{"formula": "Br1 O1 V1", "sg": "Pmmn", "xc": "r²SCANh", "electronic band gap (r2SCANh hybrid meta-GGA) [eV]": 2.16, "minimum direct gap minus fundamental gap from r2SCANh [eV]": 0.08}
{"formula": "Ag1 Fe1 Se2", "sg": "Pna2_1", "xc": "r²SCANh", "electronic band gap (r2SCANh hybrid meta-GGA) [eV]": 1.40, "minimum direct gap minus fundamental gap from r2SCANh [eV]": 0.11, "experiment": "Ag1 Fe1 Se2 (phase not stated): band gap = 0.23 eV"}